Calculated properties

| Formula | Case | Method | Remark | Result |
|---|---|---|---|---|
| reaction Ti(CH3CH(CH2)CH3)I3* → Ti(CH3C(CH2)CH3)I3* + H* on Al-terminated γ-TiAl(110) | - | RPBE//rev-vdW-DF2 | further bonds break past the saddle | activation energy (E_a) relative to the adsorbed reactant state 1.34 eV |
| Ge2Si≡Si• center near the interface of HfO₂/SiO₂ with Si₀.₇₅Ge₀.₂₅(001) coherently strained to Si | 0.6 Å into the Si0.75Ge0.25 from interface 4, the lower (001) face of Si0.75Ge0.25 against SiO2, total charge +1, reaction: Si-H + H on an anion → bare Si + H2 | HSE06 | one path at one site in one model; an end point may not be fully relaxed; the path dips below its end; this method missed its lab check | E_final − [E(isolated DB⁰) + E(H₂, gas) + E(h⁺ at Si₀.₇₅Ge₀.₂₅ VBM)] 0.53 eV |
| amorphous In-Ga-Zn oxide (In:Ga:Zn = 3:1:1) | In atom (bonded to 6 O; 3.70 Å from the defect) at interstitial H (charge -1; as H on metal; nearest metals In at 1.8 Å, Ga at 1.9 Å, In at 2.8 Å, In at 3.0 Å and In at 3.2 Å) | r²SCAN | not checked against measurements; a learned potential made the glass; usually not the lowest form at this charge; without the cell's charged background, about 0.2 eV higher per unit of positive charge; with the core hole its sign may differ | initial-state chemical shift of the In 1s binding energy from its mean in the defect-free film -0.43 eV; In 1s BE shift (initial state only, same atom, defective minus pristine) -0.11 eV |
| Nb(NH₂)⁺ + NH₂ + 2e⁻ channel in electron ionization of gas-phase Nb(NH₂)₂ | - | r2SCAN-D4//ωB97X-D3(BJ) | not checked against measurements | thermochemical threshold at 0 K 10.57 eV |
| InGaZnO₄ with an amorphous structure | In atom (bonded to 6 O; 3.10 Å from the defect) at interstitial H (charge -1; as H on metal; nearest metals In at 1.9 Å, Zn at 2.1 Å, Ga at 2.1 Å, Zn at 2.3 Å and In at 3.1 Å) | LAK on r2SCAN geometries | such values missed their lab check, which had only other elements; a learned potential made the glass; usually not the lowest form at this charge | ¹¹⁵In C_Q 150 MHz |
| bare Ta(110) | surface Ta atom (bonded to 10 Ta; level with the surface's top heavy atom; one of 16 alike) | r2SCAN on r2SCAN+rVV10 geometries | - | Bader effective charge of tantalum in the ground state -0.13 e; q_Bader(Ta) with the core hole (hole charge included) -0.81 e |
| bcc Mo(001)/O/bcc Mo(001) junction with 15.1 O atoms per nm² | bottom-to-top order, close-packed directions parallel | r²SCAN | an idealized interface; a lower structure may exist | average net charge of the interlayer's oxygen atoms from Bader partitioning -1.19 e; smallest distance between an oxygen atom and any molybdenum atom 1.96 Å |
| GaAs (F-43m) with Se replacing 3.7% of the As atoms (8.1×10²⁰ cm⁻³) | regularly spaced neutral dopants, constrained to the pristine r2SCAN cell, no SO coupling | TASK on r2SCAN geometries | not checked against measurements | host-core-aligned shift of the valence band maximum (VBM) with doping -0.082 eV; spectral weight retained by the valence band edge 98 %; Se contribution to the valence band maximum 1.6 %; doping-induced conduction band edge shift (aligned at the host cores) -0.155 eV; Bloch character retained by the conduction band edge 85 %; Se contribution to the conduction band minimum 4.2 % |